Computed values

Task: estimate the PBEsol result for Ba3CdO4 (space group No. 221) (remark: doubtful: the cell and its end members may not have kept one structure).
Answer: enthalpy of mixing ΔH_mix from the Fm-3m end members CdO and BaO 110.6 meV atom⁻¹